DFT results

Task: estimate the r²SCAN+rVV10 result for B2AsP [Cmmm].
Answer: mean atomic volume 13.3 Å^3/atom

Q: What does r2SCAN give for copper iridium oxide (CuIr24O52) [C2/m]?
A: The G is 75 GPa and the E is 190 GPa.

Q: What does r2SCAN give for ThP2O7 [P-1]?
A: The G is 26 GPa and the E is 60 GPa.

Task: estimate the r²SCAN+rVV10, against HSE06's band edges result for the P_S defect in Rb5Li4CuMg2Zn3TeS9 [P1].
Answer: ionisation energy of the defect's deepest level with respect to the closer band edge 1.06 eV, donor ionization energy ΔED from the conduction band edge 3.11 eV and dopant acceptor level above the VBM 1.06 eV

Task: estimate the PBEsol result for the (111) surface of Hf2Sb [P4/nmm].
Answer: surface energy 1.39 J/m²

Q: What does HSE06 give for ordered Ga0.5Al1.5O3 [Pna21]?
A: The total magnetic moment per atom is 0.00 Bohr magnetons per atom.

Q: What does r²SCAN+rVV10 give for H4Si3O4 [P21]?
A: The density is 1.92 g/cm³, the energy relative to the most stable decomposition products is 37 meV/atom and the crystal binding energy relative to isolated atoms is 4.83 eV per atom.

Q: What does r2SCAN give for BiAs3O6 [P4332]?
A: The mean atomic volume is 17.1 Å^3/atom.

Task: estimate the HSE06 result for a neutral O vacancy in InAsO4 [I-4] (O-rich).
Answer: ΔEf 2.32 eV

Q: What does r2SCAN give for the (210) surface of TiFeIrAl [F-43m] (no spin)?
A: The surface energy is 3.22 J/m².

Task: estimate the r2SCAN result for Ga3Al5N8 [I-43m].
Answer: density 4.39 g/cm³, energy relative to the most stable decomposition products 18 meV/atom and crystal binding energy relative to isolated atoms 5.30 eV per atom

Q: What does PBEsol against the same mixture relaxed again give for scandium vanadium carbide (Sc4V6C9) [Cm] (compare: mixture)?
A: The PBEsol energy relative to the mixture of competing phases is 81 meV/atom.

Task: estimate the PBEsol result for dysprosium oxide (Dy2O3) [R-3m].
Answer: density 9.35 g/cm³ and energy relative to the most stable decomposition products 70 meV/atom
Experimentally, Dy2O3 (Ia-3) has a density of 8300 kg/m³.

Task: estimate the r2SCAN result for Ra2PoO4 [I4/mmm].
Answer: total magnetic moment per atom 0.00 Bohr magnetons per atom

Task: estimate the r2SCAN result for the (111) facet of scandium titanium nitride (ScTi2N3) [P4/nmm].
Answer: work function Φ 2.40 eV

Q: What does r2SCAN give for NaAg3Ge2O6 [P63/mcm]?
A: The mean atomic volume is 12.1 Å^3/atom.

Task: estimate the r²SCAN+rVV10 result for Cu2BeSiTe4 [Pmn21].
Answer: G 32 GPa and E 82 GPa

Task: estimate the r2SCAN result for Hf2Au intermetallic [P63/mmc].
Answer: incompressibility 124 GPa

Task: estimate the PBEsol result for the (011) facet of scandium tungsten carbide (ScWC) [Imma].
Answer: surface energy 2.25 J/m²

Task: estimate the HSE06 result for HfNBr [Pmmn].
Answer: theoretical band gap Eg 3.22 eV

Task: estimate the r2SCAN result for the (102) facet of lithium aluminum antimonide (Li3AlSb2) [I-42d].
Answer: E_vac − E_VBM 4.47 eV

Task: estimate the r2SCAN result for the B_i defect in CaPd6Ag intermetallic [P4/mmm].
Answer: E_bind (single B interstitial) 1.90 eV, change in cell volume induced by one extra boron atom 7.9 Å3 and M_tot(host cell + one B atom) − M_tot(host cell) 0.00 Bohr magnetons

Q: What does r²SCAN+U give for the neutral V_Ni defect in NiAs2O4 [P42/mbc] (nickel chemical potential at its upper limit)?
A: The ΔEf is 4.77 eV.

Task: estimate the r2SCAN result for the (001) facet of Ti3Ru3Pt2 intermetallic [P2/m] (slab: large).
Answer: r²SCAN adsorption energy of H -0.25 eV, adsorption energy of OH calculated with the r²SCAN functional 0.60 eV and difference in adsorption energy (H minus OH) at the r2SCAN level -0.84 eV

Q: What does r2SCAN give for the (110) surface of Zr2N [P42/mnm]?
A: The work function Φ is 3.32 eV.

Task: estimate the r²SCAN+rVV10 result for lead actinium oxide (Pb2Ac2O7) [P21].
Answer: incompressibility 121 GPa

Task: estimate the r2SCAN result for scandium gallium sulfide (ScGaS3) [Cmc21].
Answer: total magnetic moment per atom 0.00 Bohr magnetons per atom

Task: estimate the RPBE result for the (010) surface of LaY5NiCuGe4 [P2/c].
Answer: Ead of N using RPBE -1.12 eV

Task: estimate the PBEsol result for SrAg4Sb2 [R-3m].
Answer: total magnetic moment per atom 0.00 Bohr magnetons per atom

Task: estimate the r²SCAN+DMFT at 600 K with a fixed double counting result for iron zinc boride (Fe3Zn2B) [P4132] (double counting: fixed, kelvin: 600).
Answer: magnetic-ion character at the poorer band edge in DMFT, set to 0 if gapless or if a wide band determines the gap 0.00 %

Q: What does the study of adsorption in HSE06 (starting from r²SCAN's structures) give for the (13-3) facet of YSc2Ge6SbTe12 [C2/m] (slab: large)?
A: The HSE06 adsorption energy of CO is -0.65 eV.

Q: What does r2SCAN give for NaCaZrNbO6 [P21]?
A: The incompressibility is 141 GPa.